DFT results

Q: What does rev-vdW-DF2 give for a 2D sheet of monoclinic As2Cl2CoP (space group C2) (2 layers)?
A: The average nearest-neighbour interatomic distance is 2.231 Å, the vertical distance between the top and bottom atoms is 11.16 Å and the average layer spacing d_avg is 6.641 Å.

Task: estimate the DFT-PBEsol result for the (10-10) surface of MoCrC2 (space group P-3m1) (7.3 Å film) (remark: doubtful).
Answer: average nearest-neighbour interatomic distance 2.010 Å, distance between the top and bottom atomic planes of the slab 5.923 Å and smallest interatomic separation 1.935 Å

Q: What does DFT-PBEsol give for the (010) surface of orthorhombic Ca2GaSb (space group Amm2) (6.9 Å film)?
A: The average nearest-neighbour interatomic distance is 2.909 Å, the distance between the top and bottom atomic planes of the slab is 4.764 Å and the smallest interatomic separation is 2.698 Å.

Task: estimate the DFT-r2SCAN result for the (001) surface of tetragonal BaO2 (space group I4/mmm) (3.4 Å film).
Answer: average nearest-neighbour interatomic distance 1.933 Å, distance between the top and bottom atomic planes of the slab 1.500 Å and smallest interatomic separation 1.501 Å

Q: What does DFT-PBE give for the (001) surface of monoclinic GeNi2Si (space group P2_1) (9.4 Å film)?
A: The average nearest-neighbour interatomic distance is 2.312 Å, the distance between the top and bottom atomic planes of the slab is 8.664 Å and the smallest interatomic separation is 2.211 Å.

Q: What does rev-vdW-DF2 give for a 2D sheet of hexagonal BP (space group P6_3/mmc) (2 layers)?
A: The average nearest-neighbour interatomic distance is 1.854 Å, the vertical distance between the top and bottom atoms is 3.590 Å and the average layer spacing d_avg is 3.587 Å.

Task: estimate the rVV10 result for a sheet of SiP (space group C2/m) (3 layers).
Answer: average nearest-neighbour interatomic distance 2.292 Å, vertical distance between the top and bottom atoms 18.33 Å and average layer spacing d_avg 6.811 Å

Task: estimate the DFT-PBEsol result for the (100) surface of tetragonal AlAsGa2Sb2 (space group I-4m2) (5.3 Å film).
Answer: average nearest-neighbour interatomic distance 2.726 Å, distance between the top and bottom atomic planes of the slab 3.683 Å and smallest interatomic separation 2.594 Å

Task: estimate the DFT-PBE result for the (110) surface of WMoSi4 (space group C2/m) (11.9 Å film).
Answer: average nearest-neighbour interatomic distance 2.569 Å, distance between the top and bottom atomic planes of the slab 10.70 Å and smallest interatomic separation 2.529 Å

Task: estimate the DFT (LDA) result for the (110) surface of chalcopyrite AgGaS2 (space group I-42d) (7.9 Å film).
Answer: average nearest-neighbour interatomic distance 2.289 Å, distance between the top and bottom atomic planes of the slab 6.950 Å and smallest interatomic separation 2.182 Å

Task: estimate the DFT-PBE result for the (11-20) surface of hexagonal HfMoN2 (space group P-6m2) (5.5 Å film).
Answer: average nearest-neighbour interatomic distance 2.106 Å, distance between the top and bottom atomic planes of the slab 4.402 Å and smallest interatomic separation 2.019 Å

Task: estimate the DFT (LDA) result for the (11-20) surface of trigonal AlCu2O4Sc (space group P-3m1) (7.5 Å film).
Answer: average nearest-neighbour interatomic distance 1.838 Å, distance between the top and bottom atomic planes of the slab 6.193 Å and smallest interatomic separation 1.770 Å

Q: What does DFT-PBEsol give for the (11-20) surface of trigonal As2CdSrZn (space group P3m1) (8.6 Å film)?
A: The average nearest-neighbour interatomic distance is 2.644 Å, the distance between the top and bottom atomic planes of the slab is 6.946 Å and the smallest interatomic separation is 2.494 Å.

Task: estimate the DFT-PBE result for the (010) surface of orthorhombic O4RuV (space group Cmmm) (10.0 Å film).
Answer: average nearest-neighbour interatomic distance 1.881 Å, distance between the top and bottom atomic planes of the slab 9.530 Å and smallest interatomic separation 1.737 Å

Q: What does DFT-PBE give for the (100) surface of tetragonal La2Sb (space group I4/mmm) (4.7 Å film)?
A: The average nearest-neighbour interatomic distance is 3.225 Å, the distance between the top and bottom atomic planes of the slab is 3.237 Å and the smallest interatomic separation is 3.190 Å.

Task: estimate the DFT-PBE result for the (11-20) surface of Mg3ZnO4 (space group R-3m) (7.6 Å film).
Answer: average nearest-neighbour interatomic distance 2.051 Å, distance between the top and bottom atomic planes of the slab 5.994 Å and smallest interatomic separation 1.992 Å